Simulation summary

When K2Ni2TeO6 [No. 63] is calculated with r2SCAN+U, the volume is 13.6 Å³ per atom.
We ran r2SCAN+rVV10 on BiMgO2Br [No. 99] and found that its volume is 18.9 Å³ per atom.
When CsNiBr3 [No. 194] is calculated with r2SCAN+rVV10, the shear modulus is 18.4 GPa and the Young's modulus is 45.5 GPa.
When HgCo2O4 [No. 227] is calculated with r2SCAN, the bulk modulus is 205 GPa.
When LiMnSb [No. 93] is calculated with r2SCAN+rVV10, the net moment is 0.00 μB per atom.
We ran r2SCAN on MgAlO(PO4) [No. 12] and found that its density is 2.97 g/cm³, its energy above competing phases is 28 meV/atom and its cohesive energy is 5.78 eV/atom. Experiment gives MgAlO(PO4) (α, monoclinic) a density of 2.71 g/cm³ (calculated from X-ray cell).
We ran PBEsol+DMFT at 600 K on Mn2As2O5 [No. 5] (double counting: following, kelvin: 600) and found that its magnetic ions' share of the states at the poorer edge of the gap by DMFT, taken as 0 if there is no gap or a wide band sets it is 8 % and its mean lasting moment of the Mn atoms by DMFT is 4.8 μB.
We ran r2SCAN+U+rVV10 on Al2VO3(OH)3 [No. 19] and found that its density is 3.83 g/cm³ and its energy above competing phases is 25 meV/atom.
When SrCd4 [No. 139] is calculated with r2SCAN, the net moment is 0.00 μB per atom.
We ran r2SCAN+rVV10 on Hg3GaBr4 [No. 2] and found that its energy of formation is -0.59 eV per atom.
We ran r2SCAN+rVV10 on KCuHfTe3 [No. 63] and found that its net moment is 0.00 μB per atom.
We ran r2SCAN on La2GdN3 [No. 164] and found that its shear modulus is 82 GPa and its Young's modulus is 205 GPa.
We ran HSEsol on CsBaPS4 [No. 62] and found that its calculated least direct gap is 3.42 eV, its density is 3.63 g/cm³ and its energy above competing phases is -39 meV/atom.
We ran r2SCAN+U on O3-NaVO2 and found that its density is 4.21 g/cm³.
When CsCrSe2 [Fd-3m] is calculated with PBE, the calculated least direct gap is 0.52 eV.
We ran PBE on Li5Ti4Ni5Al6 [No. 160] and found that its net moment is 0.00 μB per atom.
When LiFeAsO4 [No. 74] is calculated with r2SCAN+U, the volume is 10.2 Å³ per atom.
We ran HSE06 on Bi2ThO4F2 [C2/m] and found that its calculated least direct gap is 4.36 eV.
We ran r2SCAN on ScMgPd4Si4 [No. 123] (no spin) and found that its volume is 16.1 Å³ per atom.
We ran r2SCAN on stannite-type Cu2ZnGeS4 and found that its shear modulus is 37 GPa and its Young's modulus is 97 GPa.
When CsNbSe3 [No. 36] is calculated with r2SCAN+rVV10, the density is 5.08 g/cm³, the energy above competing phases is -12 meV/atom and the cohesive energy is 4.30 eV/atom.
We ran r2SCAN on Zr5IrSb3 [No. 193] and found that its volume is 21.4 Å³ per atom.
When SrThTi2O6 [No. 26] is calculated with r2SCAN+U, the energy of formation is -3.51 eV per atom.
When Sr2ZnWO6 [No. 12] is calculated with HSE06, the calculated least direct gap is 4.80 eV, the density is 6.91 g/cm³ and the energy above competing phases is 1 meV/atom.